Compound & Case & Method & Result \\
\hline
the product complex of the gas-phase ligand exchange Ti(N(CH3)2)3Cp + BH3 → TiH(N(CH3)2)2Cp + BH2N(CH3)2 & singlet & ωB97X-D3(BJ) & boron–nitrogen distance for the bond that the reaction forms 1.59 Å; Mayer bond order of the new B–N bond made by the reaction 0.74 \\
transition state of the gas-phase ligand exchange Ru(Me-amd)2(CO)2 + BH3 → RuH(Me-amd)(CO)2 + BH2N(C(CH3)(NCH3))(CH3) & singlet path, step 1 of 2; Me-amd: N,N'-dimethylacetamidinate & ωB97X-D3(BJ) & boron–nitrogen distance for the bond that the reaction forms 1.62 Å; Mayer bond order of the new B–N bond made by the reaction 0.59 \\
first transition state (TS1) in the aqueous reaction of F⁻ with B(OH)$_2$-NHSiH$_3$ (SiBN model cluster, B-N scission) & 3 further explicit waters, etchant at 1 mol/L, associative path; at this point: B-F forms & B3LYP-D4/C-PCM & length of the B–N bond to the leaving group 1.469 Å; magnitude of the unstable-mode frequency 234 1/cm; length of the forming B–F bond 1.896 Å; angle between the forming bond and the leaving-group bond 103 deg \\
the third transition state in the aqueous cleavage of the B-N bond of B(OH)2-NHBH2 (a cluster model of boron nitride) by acid hydrolysis with H3O⁺ & 3 further explicit waters, etchant at 1 mol/L, associative path; at this point: B-N breaks and H transfer & B3LYP-D4/C-PCM & length of the B–N bond to the leaving group 1.883 Å; magnitude of the unstable-mode frequency 207 1/cm \\